Computed values

Compound	Space group	System	measured	Method	Remark	Result
MnPdPtNi	Pmmm	-	-	LAK	-	total density of states (TDOS) at EF 0.433 states/eV per atom; average Fermi velocity 5.147 10⁵ m/s; degree of spin polarisation around EF -36.38 %; largest local magnetic moment (spin contribution) 3.995 μ_B
Au5 Na1	P6/mmm	-	-	DFT-PBEsol	-	total density of states (TDOS) at EF 0.233 states/eV per atom
Ce1 Zr3	Pm-3m	-	-	DFT-PBE	-	total density of states (TDOS) at EF 1.895 states/eV per atom; average Fermi velocity 3.063 10⁵ m/s
rock-salt TiN	Fm-3m	-	-	DFT-PBE	-	total density of states (TDOS) at EF 0.425 states/eV per atom; average Fermi velocity 7.064 10⁵ m/s
RhSn	P63/mmc	on the lattice of PtSn	-	optB88-vdW	-	total density of states (TDOS) at EF 0.504 states/eV per atom; average Fermi velocity 6.200 10⁵ m/s
Sn	Fm-3m	-	-	RPBE	-	total density of states (TDOS) at EF 0.557 states/eV per atom; average Fermi velocity 14.50 10⁵ m/s
C2 Cu1 Zn7	P4/mmm	-	-	AM05	doubtful	total density of states (TDOS) at EF 0.326 states/eV per atom
Y2CoTiO6	Fm-3m	on the lattice of La2CoTiO6	-	rev-vdW-DF2+U	-	total density of states (TDOS) at EF 0.249 states/eV per atom; degree of spin polarisation around EF 85.98 %; largest local magnetic moment (spin contribution) 0.821 μ_B
Co1 Mn1	P4/mmm	-1% biaxial strain in the (110) plane	-	WC	-	total density of states (TDOS) at EF 1.057 states/eV per atom; average Fermi velocity 3.656 10⁵ m/s; degree of spin polarisation around EF 33.88 %; largest local magnetic moment (spin contribution) 0.817 μ_B
Mn4N	Pm-3m	+1.2% biaxial strain in the (111) plane	unstrained Mn4N (Pm-3m): ordered moment = 3.7 μB (for Mn, 300 K, corner Mn site, neutron diffraction)	DFT-PBE	doubtful	total density of states (TDOS) at EF 1.075 states/eV per atom; degree of spin polarisation around EF 62.14 %; largest local magnetic moment (spin contribution) 3.180 μ_B
ε-TaN	P-62m	-	-	optB86b-vdW	-	total density of states (TDOS) at EF 0.093 states/eV per atom
HfCo2	Fd-3m	-	-	DFT-r2SCAN	-	total density of states (TDOS) at EF 0.423 states/eV per atom; degree of spin polarisation around EF 12.29 %; largest local magnetic moment (spin contribution) 1.287 μ_B
δ′-NbN	P63/mmc	started as NiAs type	-	DFT-PBEsol	-	total density of states (TDOS) at EF 0.315 states/eV per atom; average Fermi velocity 4.354 10⁵ m/s
GaAs	P63/mmc	at 12 GPa	-	LDA (VWN)+SOC	-	total density of states (TDOS) at EF 0.372 states/eV per atom
ordered Mo0.5W0.5Sb	P-3m1	-	-	DFT-PBEsol	doubtful	total density of states (TDOS) at EF 0.618 states/eV per atom; average Fermi velocity 3.615 10⁵ m/s
Ag1 Au7	Pmmm	-0.75% uniaxial strain along [001]	-	DFT-PBEsol	-	total density of states (TDOS) at EF 0.281 states/eV per atom
Co2 Pd1 Pt1 Si4	Pm	-	-	LAK	-	total density of states (TDOS) at EF 0.150 states/eV per atom
YTi2Si2	P-3m1	-	-	DFT-PBEsol	-	total density of states (TDOS) at EF 0.764 states/eV per atom; degree of spin polarisation around EF 12.76 %; largest local magnetic moment (spin contribution) 0.552 μ_B
Hf1 Nb1 O6 Pb2	P4/mmm	at 9 GPa	-	DFT-r2SCAN	-	total density of states (TDOS) at EF 0.400 states/eV per atom
Ni2AgSn	Fm-3m	+0.8% biaxial strain in the (111) plane	-	optB88-vdW	-	total density of states (TDOS) at EF 0.580 states/eV per atom; average Fermi velocity 6.151 10⁵ m/s
Cd1 In1	Cmmm	-	-	LAK	-	total density of states (TDOS) at EF 0.417 states/eV per atom
Ba2NbZrO6	P4/mmm	-	-	DFT-PBEsol	-	total density of states (TDOS) at EF 0.216 states/eV per atom
Lu3ScAg4	Im-3m	on the lattice of ScCd3Ag4	-	DFT-PBE	-	total density of states (TDOS) at EF 0.576 states/eV per atom
C2 Si1 W1	P3m1	-2.4% biaxial strain in the (0001) plane	-	DFT-r2SCAN	-	total density of states (TDOS) at EF 0.290 states/eV per atom; average Fermi velocity 4.549 10⁵ m/s